Computed values

With SevenNet-l3i5+D3(BJ) (machine-learned potential), we obtain for orthorhombic Ti2LaKO6 (space group Amm2, orthorhombic) a lowest ω_opt(Γ) (< 0 if imaginary) of 48.36 cm⁻¹.

Calculations on AlCr2B2 MAB phase ((100) biaxial strain, ε = +1%) with DFT-r2SCAN yield an electronic density of states near the Fermi level (within about 0.2 eV) of 0.519 states/eV per atom, an E_strain of 3.043 meV atom⁻¹ and a mean biaxial stress (tension positive) of 5.232 GPa.

With PBE+U, we obtain for orthorhombic AuMnK4O5 (space group Cmcm, orthorhombic) a volume of 17.2 A^3/atom.

Calculations on trigonal CaSr2O3 (space group P-3m1, trigonal) ((0001) biaxial strain, ε = -1.2%) with SevenNet-0 (machine-learned potential) (remark: without LO-TO splitting) yield a highest phonon wavenumber at q = 0 (without LO–TO splitting) of 428 cm⁻¹.